Simulation summary

1. Pd2P (space group Fm-3m), Zn substituting for Pd, 1 in 16: PBEsol (remark: doubtful) substitution energy 0.55 eV
2. NaSr3PbB3N6 (space group R-3m): PET-OMAD-S (machine-learned potential) shear modulus (Hill average) 44.49 GPa, Young's modulus (Hill average) 111.5 GPa, highest zone-centre vibration of the computed cell 1676 cm⁻¹, Poisson's ratio (Hill average) 0.253, longitudinal speed of sound in a polycrystal 5.284 km/s, transverse speed of sound in a polycrystal 3.039 km/s
3. CoPd3Ni4(100) slab (space group I4/mmm), film 3.7 angstroms in thickness: PBEsol magnetic moment 0.74 μB per atom
4. half-Heusler TiPtGe (space group F-43m), gadolinium replacing titanium, substitution level 1/8: PBEsol+U calculated widest gap near the Fermi level 0.724 eV, calculated gap between filled and empty levels 0.000 eV
5. Nb6CN2 (space group P-31m), (10-10) surface, 4.6 Å film: HSE06 work function 3.35 eV
6. La4MnOSe6 (space group P63mc): MS-PBEl (remark: doubtful: it includes the strain energy of another functional's geometry) formation energy -2.06 eV per atom
7. ZrSnPt2S8 (space group P3m1), neutral lithium interstitial defect, 36-atom host supercell: r2SCAN+rVV10 (remark: doubtful) net spin moment of the cell 0.250 μB, largest spin moment on one atom 0.043 μB
8. zirconium(IV) fluoride(001) slab (space group P21/c), film 7.7 angstroms in thickness: HSE06 calculated smallest direct gap 7.177 eV
9. Sc4Ir3Ag(11-20) slab (space group R-3m), film 11.4 angstroms in thickness: r²SCAN calculated band gap 0.00 eV
10. antifluorite dilithium sulfide: r²SCAN lattice constant a 5.683 Å; vs observed: a = 5.71 Å (fluorite, X-ray diffraction)
11. Nb4AlC2 (space group Cmcm): PBEsol (remark: doubtful: it relaxed to a cell whose proportions differ from the given one's by over 8%) density of states within about 0.4 eV of the Fermi level 0.427 states/eV per atom
12. Ga2SnI6 (space group R3), freestanding sheet, 1L: MS0 electron affinity 3.58 eV